DFT results

crystal	symmetry	case	theory	remark	result
In(OH)2(H2O)–NH2 + H3O⁺(aq) (In–N acid hydrolysis, InN cluster model)	-	hydrolytic pathway, 1 M etchant, 3 added explicit waters	ωB97M-V/C-PCM//B3LYP-D4	this method missed its lab check; the change with temperature is unreliable; the metal has fewer neighbors than in many solids, so may react far more easily than its film; the metal may hold too few waters; ωB97M-V's barriers on metals are below measured ones	log10 of the Eyring rate per bond in s⁻¹ (80 °C, 1 mol/L of etchant) 6.0; log10 of the Eyring rate per bond in s⁻¹ (160 °C, 1 mol/L of etchant) 7.4
organosilicate glass (SiCOH) with two methyl groups to three Si (modelled as Si27C18O45H54)	-	one CH4 molecule, at one cell's bottleneck, centred 1.4 Å from the nearest atom of the undisturbed glass, closest contact H to H 2.01 Å	PBE0-D3(BJ) on r²SCAN+rVV10 geometries	not checked against measurements; the glass is a bond-switching model; what the saddle joins is unconfirmed; the barrier is only a lower bound for its path; one of the path's saddles is unconfirmed, so the barrier may be too low; a lower path may be missing	barrier to permeation (highest point of the easiest path through the glass, relative to the free gas) 0.45 eV; barrier to diffusion (highest point of the easiest path through the glass, relative to the lowest site) 0.70 eV
amorphous HfO2/amorphous SiO2 stack sandwiched between TiN(001) electrodes with 1.7 additional oxygen atoms/nm²	-	N atom (bonded to 5 Ti at 2.08 to 2.14 Å; in the electrode's outer plane against the amorphous SiO2) in a stack	r2SCAN	one small model of the interface	Bader charge of N (ground state) -1.70 e
gas-phase reaction [Be(OtBu)2]2 → 2 Be(OtBu)2	-	-	a collision-limit estimate on PBE0-D3(BJ)	not checked against measurements	log10 of an upper bound on the high-pressure rate constant in s⁻¹ (200 °C) -3.5; log10 of an upper bound on the high-pressure rate constant in s⁻¹ (300 °C) 1.0; log10 of an upper bound on the high-pressure rate constant in s⁻¹ (400 °C) 4.1
CHCHCCHCHC* dissociation into CCHCHC* and C2H2* on W(110)	-	-	optB88-vdW//rev-vdW-DF2	the same calculation in rev-vdW-DF2 missed its lab check	activation barrier from the adsorbed reactant 0.39 eV
wurtzite GaN alloyed with Zn and Hf at 4.17% and 4.17% of the cation sites, respectively	-	no applied stress, one SQS realization with cell contents Ga44Zn2Hf2N48	r²SCAN+rVV10	not checked against measurements	longitudinal sound speed along c at open circuit 7.73 km/s
ordered Ge0.25Si0.75	#115	Pd(Ge), ordered phase of the alloy	r2SCAN	the spin is unsure	unpaired electrons (charge +1) 1; unpaired electrons (charge 0) 0.0; unpaired electrons (charge -1) 1; local moment on the Pd atom (charge +1, in its PAW sphere) 0.16 μB; local moment on the Pd atom (charge -1, in its PAW sphere) 0.17 μB
an interstitial O2 molecule in amorphous In-Ga-Zn oxide (In:Ga:Zn = 4:2:3)	-	at a site beside a void where it rests at charge -1 as a superoxide ion, with O bonded to Zn at 2.10 Å, Zn at 2.17 Å, and O bonded to Zn at 2.05 Å, Zn at 2.48 Å	r2SCAN	a learned potential made the glass; not checked against measurements, and a related check on crystals missed; one site in one model; includes a lasting rearrangement of the glass; in a larger cell the conduction band may take its electrons	transition level below conduction band (-1/-2) 0.10 eV
Rh7B3	#186	geometry optimized at the r²SCAN level	HSE06 + Boltzmann transport with a constant mean free path	the same calculation in r2SCAN missed its lab check	ordinary weak-field Hall coefficient at 295 K (negative if electron-like) (field along a) -0.689 ×10⁻¹⁰ m³/C; ordinary weak-field Hall coefficient at 295 K (negative if electron-like) (field along c) 2.31 ×10⁻¹⁰ m³/C; ordinary weak-field Hall coefficient at 295 K (negative if electron-like) (averaged over directions) 0.313 ×10⁻¹⁰ m³/C
θ-Al2O3	-	V(O)–V(Al) center, charge +1, spin 1, on the Al site with 4 O at a mean 1.77 Å and the O site with 3 Al at a mean 1.83 Å, about C1 symmetry, nucleus: Al with 6 O at 1.82 to 1.95 Å, part of the defect, 3.57 Å from the atom with the most spin	HSE06	the isotropic part lacks core polarization	isotropic ²⁷Al hyperfine coupling a -12.5 MHz; axial ²⁷Al hyperfine coupling b (A∥ = a + 2b) 0.37 MHz
Si(100)-(2×1) surface with every surface dimer terminated by one H per atom	-	etch step (*Si)SiI3 + I(g) → *Si• + SiI4(g) (I• breaking the last Si-Si back bond; once the site has reacted with 2 HI), in-plane supercell area: 1.18 nm2	r²SCAN+rVV10	its electronic state is in doubt; other bonds change too	zero-point correction to the activation barrier (from the adsorbed state) -0.04 eV
amorphous HfO2 with 6.7 OH per nm²	-	reaction O-H* + Hf(NMe2)4 → O-Hf(NMe2)3* + HNMe2 (Hf(NMe2)4 = tetrakis(dimethylamido)hafnium) at a full inhibitor layer of butylamine (bound by BuNH2 + OH* → C4H10N* + H2O; 4.2 per nm²), less one molecule per cell,, 1.19 nm² cell, gas at 10 Pa	transition-state theory on rev-vdW-DF2//r²SCAN+rVV10	not checked against measurements; from a constrained structure, not a true saddle; one patch of a glass that a learned potential made; the top may be a constrained point on the way into the layer; with estimated vibrations	Arrhenius activation energy of the reaction from the adsorbed state (250 °C) 0.68 eV; log10 of the rate constant of the reaction from the adsorbed state in s⁻¹ (250 °C) 1.0; log10 of the reaction probability per collision (250 °C) -11.9